Simulation summary

According to PBE, orthorhombic Al3PAs2 in Imm2, no. 44 (under 6 GPa) has a theoretical Eg (direct) of 1.483 eV.
According to SevenNet-l3i5 (machine-learned potential), tetragonal Ni2PdHfGe2 in P4mm, no. 99 has a lowest zone-center optical phonon frequency (negative if imaginary) of 61.35 cm-1.
According to PBEsol, orthorhombic Li6Cl5I in Cmmm, no. 65 has a mean atomic volume of 18.1 A^3/atom.
At the PET-OMat-S (machine-learned potential) level, trigonal NiMoP2 in P-3m1, no. 164 shows a mean atomic volume of 13.5 A^3/atom.
At the PBEsol level, rhombohedral GaTlY2O6 in R3, no. 146 (remark: doubtful) shows a mh* (harmonic average over directions) of 2.087 m_e.
At the PBEsol level, rhombohedral Fe2RuBiO6 in R3, no. 146 shows a density of states within about 0.2 eV of the Fermi energy of 0.538 states/eV per atom, a spin polarization near EF of -81.11 % and a max. atomic spin moment ms of 3.555 μB.
At the Stillinger-Weber (force field) level, trigonal Hg6SSe2Te3 in P3m1, no. 156 (sheared by +5.4% between the [0001] and [1-100] axes) shows an energy relative to the unstrained structure of 4.163 meV atom⁻¹ and a shear stress of 0.815 GPa.
At the HSE06 level, a nanosheet of GeBiSbTe4 shows a theoretical Eg (direct) of 0.818 eV.
According to r²SCAN, monoclinic PtHfSe2Te2 in P2/m, no. 10 (under 1.5 GPa) (remark: doubtful) has a density of states within about 0.2 eV of the Fermi energy of 0.183 states/eV per atom.
According to PBEsol, tetragonal GaIn3Se4 in I422, no. 97 has a calculated density of 5.975 g/cm^3, a mean nearest-neighbour distance of 2.791 Å, an a-axis lattice constant of 7.787 Å, a unit-cell edge length c of 6.692 Å and an average Se-site bond length (2 nearest neighbors) of 2.619 Å.
According to optB88-vdW, rhombohedral HgPbTe2 in R-3m, no. 166 has a mean atomic volume of 33.1 A^3/atom.
Measurements on unstrained Mg2Sn (antifluorite, Fm-3m) find a band gap of 0.21 eV (298 K). According to PBE+SOC, antifluorite Mg2Sn in Fm-3m (+4.5% shear strain between [001] and [110]) has a theoretical energy band gap of 0.00 eV.
At the LDA level, cubic ZrCs2I6 in Fm-3m, no. 225 shows a mean atomic volume of 39.9 A^3/atom.
At the optB88-vdW level, W7Mo in C2/m shows a mean atomic volume of 16.0 A^3/atom.
According to r²SCAN, monoclinic HgPdP4 in Pc, no. 7 has a mh* (harmonic average over directions) of 0.756 m_e.
According to AM05, VPO3 in R3m (remark: not the ground state; doubtful) has a density of states within about 0.4 eV of the Fermi energy of 0.669 states/eV per atom.